crystal  space group  case  functional  average distance from each atom to its closest neighbor [Å]  slab thickness between the outermost nuclei [Å]  minimum interatomic distance [Å]
MgZn2O3 (magnesium zinc oxide)  C2, no. 5  (100)-oriented surface, slab thickness = 14.5 Å  DFT-PBEsol  1.942  12.93  1.852